Calculations on a neutral Ti antisite on the Ta site in TiTaCo4Pt2 (Pmm2, #25) (simulation box of 32 atoms) with r²SCAN (remark: doubtful) yield a density of states within about 0.4 eV of the Fermi level of 0.501 states/eV per atom, a spin polarisation near the Fermi level of -75.16 %, a net spin moment of the cell of 11.98 μB and a largest spin moment on one atom of 1.460 μB.
With GFN1-xTB (tight binding), we obtain for a neutral interstitial H atom in GeSi4C2 (Cm, #8) (simulation box of 42 atoms) a density of states within about 0.4 eV of the Fermi level of 0.141 states/eV per atom.